monoclinic Mg2ZnTe3 (Cc), n-type conduction; r2SCAN with spin–orbit coupling; Seebeck coefficient at 300 K and a carrier concentration of 1e+18 cm⁻³ -276 uV/K; Seebeck coefficient at 300 K and a carrier concentration of 1e+19 cm⁻³ -108 uV/K; Seebeck coefficient at 300 K and a carrier concentration of 1e+20 cm⁻³ -58 uV/K; Seebeck coefficient at 300 K and a carrier concentration of 1e+21 cm⁻³ -54 uV/K
monoclinic BaAs2O6 (C2/c), free holes; r2SCAN with spin–orbit coupling; Seebeck coefficient at 300 K and a carrier concentration of 1e+18 cm⁻³ 670 uV/K; Seebeck coefficient at 300 K and a carrier concentration of 1e+19 cm⁻³ 471 uV/K; Seebeck coefficient at 300 K and a carrier concentration of 1e+20 cm⁻³ 274 uV/K; Seebeck coefficient at 300 K and a carrier concentration of 1e+21 cm⁻³ 90 uV/K
beta-Sb2O3, free holes; r2SCAN with spin–orbit coupling; Seebeck coefficient at 300 K and a carrier concentration of 1e+18 cm⁻³ 511 uV/K; Seebeck coefficient at 300 K and a carrier concentration of 1e+19 cm⁻³ 316 uV/K; Seebeck coefficient at 300 K and a carrier concentration of 1e+20 cm⁻³ 142 uV/K; Seebeck coefficient at 300 K and a carrier concentration of 1e+21 cm⁻³ 60 uV/K
CdIn2SiAs4 (I-42m), electrons; HSE06 with spin–orbit coupling; Seebeck coefficient at 300 K and a carrier concentration of 1e+18 cm⁻³ -154 uV/K; Seebeck coefficient at 300 K and a carrier concentration of 1e+19 cm⁻³ -47 uV/K